Computed values

According to GGA-PBEsol, RhAl8 (#139) has a V/N of 15.4 Å3/atom.

At the GGA-PBEsol level, ScZr6N8 (#225) (remark: doubtful) shows a mean density of states in a window of roughly ±0.4 eV centred on E_F of 0.172 states/eV per atom.

At the r²SCAN level, MoPdRh7 (#44) shows an E_form of -0.12 eV per atom.

According to MACE-MPA-0+D3(BJ) (machine-learned potential), a neutral tin vacancy (site 2 of 2) in HfSnO4 (#47) (24-atom cell, from the pure elements) has a formation energy of 12.42 eV.

At the PET-MAD-S 1.6 (machine-learned potential) level, Y8Ti (#139) shows a VRH shear modulus G of 12.57 GPa, an aggregate Young's modulus Y (VRH) of 34.03 GPa, a c11 of 62.83 GPa, a c12 of 18.27 GPa, a c13 of 35.77 GPa and a c33 of 43.75 GPa.

At the r²SCAN level, a silver-on-indium substitution in PdAu4In2 (#65) (1 in 8) shows a mean density of states in a window of roughly ±0.4 eV centred on E_F of 0.338 states/eV per atom.

According to LDA, BaIrPtS6 (#149) has a mean density of states in a window of roughly ±0.4 eV centred on E_F of 0.826 states/eV per atom.

At the r²SCAN level, Ti substituting for In (site 1 of 2) in In4Al3N7 (I-4m2) (25% Ti) shows an a of 3.297 Å, a unit cell dimension c of 32.86 Å, an average nearest-neighbor distance at the 4-coordinate dopant site of 1.973 Å and a volumetric strain based on volume per atom of -3.018 %.